First-principles data

indium gallium nitride InGa2N3 (space group No. 8), -3% uniaxial strain along [010]
functional: PBE+D3
average electron effective mass: 0.10 mₑ

Mo3VSe8 (space group Pmm2)
functional: r²SCAN+D3(BJ)
lattice parameter along the a axis: 3.306 angstrom
unit-cell edge length b: 12.83 angstrom
lattice parameter c: 5.737 angstrom
density: 6.624 g/cc
average nearest-neighbor distance: 2.506 angstrom
smallest first-neighbour distance of selenium: 2.470 angstrom